We ran r2SCAN on Ga16Ni7Ti6 [#225] and found that its 3d-projected electron count per Ti site in the occupied bands is 3.0, its titanium 3d band centre (filled states only, Fermi level at zero) is -1.81 eV, its 3d-projected electron count per Ni site in the occupied bands is 8.9, its nickel 3d band centre (filled states only, Fermi level at zero) is -2.51 eV, its 4s-projected electron count per Ga site in the occupied bands is 1.1 and its gallium 4s band centre (filled states only, Fermi level at zero) is -7.45 eV.

We ran r2SCAN+U on Ag2CuO12P4 [#15] and found that its 2p-projected electron count per O site in the occupied bands is 4.9 and its mean energy of the filled oxygen 2p states measured from the valence band edge is -4.49 eV.